formula; space group; case; experimental value; theory; remark; result
IK2O6Y; #225; under biaxial strain of +2% in the (001) plane; -; HSE06 hybrid DFT; -; "ρ 4.527 g/cc; avg. NN distance r_NN 2.122 angstrom; minimum first-shell coordination distance d_min of Y 2.205 angstrom; maximum distance from Y to its first-shell neighbors 2.304 angstrom; out-of-plane strain normal to (001) -0.794 %"
ScZrTi2Bi2; I4mm; -; -; r2SCAN meta-GGA; -; "ρ 8.216 g/cc; avg. NN distance r_NN 2.921 angstrom; a-axis lattice constant 4.068 angstrom; unit cell dimension c 15.88 angstrom; ⟨d⟩ from the Bi site to its 9 NNs 2.953 angstrom"
N3VZn2; #36; -; -; r2SCAN meta-GGA; -; "ρ 5.403 g/cc; avg. NN distance r_NN 1.864 angstrom; a-axis lattice constant 9.475 angstrom; b 5.555 angstrom; unit cell dimension c 5.225 angstrom; ⟨d⟩ from the V site to its 4 NNs 1.818 angstrom"
ordered La3Zn1.5Cd0.5; #38; -; -; r2SCAN meta-GGA; -; "ρ 6.421 g/cc; avg. NN distance r_NN 3.238 angstrom; a-axis lattice constant 5.449 angstrom; b 5.449 angstrom; unit cell dimension c 19.89 angstrom; mean bond length at the Zn site for 8-fold coordination 3.256 angstrom"
SrZn; R-3m; -; -; r2SCAN meta-GGA; -; "ρ 3.684 g/cc; avg. NN distance r_NN 2.950 angstrom; a-axis lattice constant 4.488 angstrom; unit cell dimension c 23.72 angstrom; ⟨d⟩ from the Zn site to its 3 NNs 2.591 angstrom"
N2Na2Si; #12; -; -; r2SCAN meta-GGA; -; "ρ 2.188 g/cc; avg. NN distance r_NN 1.928 angstrom; a-axis lattice constant 5.045 angstrom; b 5.046 angstrom; unit cell dimension c 6.585 angstrom; conventional-cell β 112.5 °"
Rh4TaV3; #139; -; -; r2SCAN meta-GGA; -; "ρ 11.05 g/cc; avg. NN distance r_NN 2.682 angstrom; a-axis lattice constant 5.513 angstrom; unit cell dimension c 7.372 angstrom; mean bond length at the V site for 12-fold coordination 2.707 angstrom; mean bond length at the Ta site for 12-fold coordination 2.707 angstrom"
CdMn4Se4Te; Cm; -; -; DFT (PBEsol); not the ground state; "ρ 4.884 g/cc; avg. NN distance r_NN 2.541 angstrom; a-axis lattice constant 13.96 angstrom; b 4.214 angstrom; unit cell dimension c 10.31 angstrom; conventional-cell β 119.6 °"
SrAl2Y; Fm-3m; -; -; r2SCAN meta-GGA; -; "ρ 3.601 g/cc; avg. NN distance r_NN 3.256 angstrom; a-axis lattice constant 7.519 angstrom; ⟨d⟩ from the Al site to its 8 NNs 3.256 angstrom"
AuSr2; #225; -; -; r2SCAN meta-GGA; -; "ρ 5.566 g/cc; avg. NN distance r_NN 3.304 angstrom; a-axis lattice constant 7.630 angstrom; ⟨d⟩ from the Sr site to its 4 NNs 3.304 angstrom"
FeTl3; #136; -; -; r2SCAN meta-GGA; -; "ρ 11.10 g/cc; avg. NN distance r_NN 2.751 angstrom; a-axis lattice constant 7.068 angstrom; unit cell dimension c 8.009 angstrom; average Tl-site bond length (first coordination sphere) 2.872 angstrom"
ZrCuIn; P63mc; -; -; r2SCAN meta-GGA; -; "ρ 7.852 g/cc; avg. NN distance r_NN 2.681 angstrom; a-axis lattice constant 4.411 angstrom; unit cell dimension c 6.768 angstrom; ⟨d⟩ from the Zr site to its 14 NNs 3.118 angstrom"
C2TaZr; #174; -; -; r2SCAN meta-GGA; -; "ρ 9.099 g/cc; avg. NN distance r_NN 2.162 angstrom; a-axis lattice constant 5.523 angstrom; unit cell dimension c 6.139 angstrom; ⟨d⟩ from the Zr site to its 6 NNs 2.352 angstrom"
ordered Ga2.5Al0.5As2Bi; #156; -; -; r2SCAN meta-GGA; -; "ρ 5.890 g/cc; avg. NN distance r_NN 2.506 angstrom; a-axis lattice constant 4.151 angstrom; unit cell dimension c 20.65 angstrom; ⟨d⟩ from the Bi site to its 4 NNs 2.671 angstrom"
BaPd2Sn; #166; -; -; r2SCAN meta-GGA; -; "ρ 7.493 g/cc; avg. NN distance r_NN 2.853 angstrom; a-axis lattice constant 4.633 angstrom; unit cell dimension c 16.77 angstrom; ⟨d⟩ from the Pd site to its 6 NNs 2.776 angstrom"
BaBi2Mn2O; #123; -; -; DFT (PBEsol); -; "ρ 8.301 g/cc; avg. NN distance r_NN 2.549 angstrom; a-axis lattice constant 3.952 angstrom; unit cell dimension c 8.727 angstrom; ⟨d⟩ from the Bi site to its 4 NNs 2.886 angstrom"
BaGa3H3Sn3Sr2; #146; -; -; r2SCAN meta-GGA; -; "ρ 5.336 g/cc; avg. NN distance r_NN 2.185 angstrom; a-axis lattice constant 7.770 angstrom; unit cell dimension c 15.73 angstrom; average Ga-site bond length (first coordination sphere) 1.717 angstrom"
Ag4CoNi; #123; -; -; r2SCAN meta-GGA; -; "ρ 10.03 g/cc; avg. NN distance r_NN 2.700 angstrom; a-axis lattice constant 2.783 angstrom; unit cell dimension c 11.74 angstrom; ⟨d⟩ from the Ag site to its 12 NNs 2.805 angstrom"
Ga2STe3Zn; #1; -; -; r2SCAN meta-GGA; -; "ρ 5.190 g/cc; avg. NN distance r_NN 2.460 angstrom; a-axis lattice constant 5.862 angstrom; b 5.888 angstrom; unit cell dimension c 7.034 angstrom; mean bond length at the Te site for 3-fold coordination 2.640 angstrom"
GaS; P63/mmc; -; GaS (hexagonal, P63/mmc): density = 3.75 g/cm³; r2SCAN+D3(BJ); -; "ρ 4.784 g/cc; avg. NN distance r_NN 2.610 angstrom; a-axis lattice constant 3.564 angstrom; unit cell dimension c 6.425 angstrom; min. NN distance for Ga 2.610 angstrom"
CsF6GeLi; #149; -; -; r2SCAN meta-GGA; -; "ρ 3.608 g/cc; avg. NN distance r_NN 1.961 angstrom; a-axis lattice constant 5.156 angstrom; unit cell dimension c 6.527 angstrom; ⟨d⟩ from the Cs site to its 6 NNs 2.963 angstrom"
HgMg4O6Zn; #12; -; -; HSE06 hybrid DFT; -; "ρ 6.167 g/cc; avg. NN distance r_NN 2.063 angstrom; a-axis lattice constant 5.321 angstrom; b 9.285 angstrom; unit cell dimension c 5.313 angstrom; conventional-cell β 109.6 °"
Mg2Be3S4Se; Imm2; -; -; r2SCAN meta-GGA; -; "ρ 2.603 g/cc; avg. NN distance r_NN 2.219 angstrom; a-axis lattice constant 3.648 angstrom; b 3.669 angstrom; unit cell dimension c 26.97 angstrom; ⟨d⟩ from the Be site to its 4 NNs 2.175 angstrom"
Cu2O2Pb; #141; -; -; HSE06 hybrid DFT; -; "ρ 8.022 g/cc; avg. NN distance r_NN 1.968 angstrom; a-axis lattice constant 5.539 angstrom; unit cell dimension c 9.887 angstrom; mean bond length at the Pb site for 6-fold coordination 2.682 angstrom"
CdSnSe2; P4/mmm; -; -; r2SCAN meta-GGA; -; "ρ 6.464 g/cc; avg. NN distance r_NN 2.918 angstrom; a-axis lattice constant 4.138 angstrom; unit cell dimension c 5.837 angstrom; ⟨d⟩ from the Cd site to its 6 NNs 2.923 angstrom"
Y6Pd2LiHg3; I4mm; -; -; r2SCAN meta-GGA; -; "ρ 7.840 g/cc; avg. NN distance r_NN 3.068 angstrom; a-axis lattice constant 5.097 angstrom; unit cell dimension c 22.09 angstrom; average Hg-site bond length (first coordination sphere) 3.341 angstrom"
calcium nitride chloride; #166; -; a = 3.666, c = 19.711 Å; r2SCAN meta-GGA; -; "ρ 2.842 g/cc; avg. NN distance r_NN 2.563 angstrom; a-axis lattice constant 3.647 angstrom; unit cell dimension c 19.72 angstrom; ⟨d⟩ from the Ca site to its 3 NNs 2.435 angstrom"
P2PdS6; #53; -; -; r2SCAN meta-GGA; -; "ρ 2.919 g/cc; avg. NN distance r_NN 2.069 angstrom; a-axis lattice constant 14.89 angstrom; b 5.180 angstrom; unit cell dimension c 5.322 angstrom; mean nearest-neighbour distance of S 2.045 angstrom"
Li3PSSe3; #8; -; -; HSE06 hybrid DFT; -; "ρ 3.014 g/cc; avg. NN distance r_NN 2.261 angstrom; a-axis lattice constant 8.213 angstrom; b 8.242 angstrom; unit cell dimension c 6.596 angstrom; conventional-cell β 127.7 °"
H6In2Ti; #12; -; -; r2SCAN+rVV10; -; "ρ 4.995 g/cc; avg. NN distance r_NN 1.880 angstrom; a-axis lattice constant 6.029 angstrom; b 6.879 angstrom; unit cell dimension c 4.981 angstrom; conventional-cell β 114.1 °"
Ga2In2As2PSb; P2; -; -; r2SCAN meta-GGA; -; "ρ 5.288 g/cc; avg. NN distance r_NN 2.509 angstrom; a-axis lattice constant 5.930 angstrom; b 5.989 angstrom; unit cell dimension c 5.938 angstrom; conventional-cell β 90.42 °"
AuCaSiZn2; #107; -; -; r2SCAN meta-GGA; -; "ρ 7.048 g/cc; avg. NN distance r_NN 2.602 angstrom; a-axis lattice constant 4.126 angstrom; unit cell dimension c 10.96 angstrom; ⟨d⟩ from the Si site to its 5 NNs 2.474 angstrom"